When Hf3AuN (No. 221) (+1% (110) biaxial strain) is calculated with DFT (r2SCAN), the cell volume per atom is 17.1 Å³ per atom.